{"compound": "TiCu₂P", "space_group": "I4₁/amd", "method": "r2SCAN", "calculated density [g/cm3]": 6.74, "decomposition energy (negative if stable) [meV per atom]": 25, "cohesive energy per atom [eV atom⁻¹]": 4.59, "electronic DOS g(EF) [per eV per atom]": 0.49}
{"compound": "Rh₂CuSb", "space_group": "Fm3̄m", "method": "r2SCAN+rVV10", "calculated density [g/cm3]": 11.22, "decomposition energy (negative if stable) [meV per atom]": 23, "cohesive energy per atom [eV atom⁻¹]": 4.95, "electronic DOS g(EF) [per eV per atom]": 0.67}
{"compound": "LaAl₄", "space_group": "I4/mmm", "expt.": "density 4.08 g/cm³ (tetragonal, X-ray density)", "method": "r2SCAN+rVV10", "calculated density [g/cm3]": 3.89, "decomposition energy (negative if stable) [meV per atom]": 9, "cohesive energy per atom [eV atom⁻¹]": 4.22, "electronic DOS g(EF) [per eV per atom]": 0.50}
{"compound": "HoPdSn", "space_group": "Pnma", "method": "r2SCAN", "calculated density [g/cm3]": 9.95, "decomposition energy (negative if stable) [meV per atom]": 10, "electronic DOS g(EF) [per eV per atom]": 0.41}